Computed values

the second transition state in the aqueous oxidation of the Si-Si bond of SiF3-SiH(SiH3)2 (a cluster model of silicon) by H2O2 (3 further explicit waters, etchant at 1 mol/L, multistep oxidation; at this point: Si-O forms, Si-Si breaks, O-O breaks and H transfer) was studied in ωB97M-V/SMD//B3LYP-D4, where its Wiberg bond index (WBI) for the Si-Si bond to the departing group equals 0.66, its IAO charge on the central Si atom equals 1.76 e and its net atomic charge of the leaving Si from IAO population analysis equals -0.05 e.